DFT results

TASK run on near-interface arsenic vacancy in the Al2O3/In-terminated InAs(001) stack, 2.0 Å into InAs from interface 1 (cation-terminated top (001) face of InAs, in contact with Al2O3) (remark: one site in one model; one charge is only metastable; includes a wider rearrangement of the stack; the defect moves or rebonds away from this site; the same calculation in HSE06 missed its lab check) finished: transition level above valence band of InAs (0/-1) = 0.77 eV, transition level above valence band of InAs (-1/-2) = 1.84 eV, transition level above valence band of InAs (-1/-3) = 1.49 eV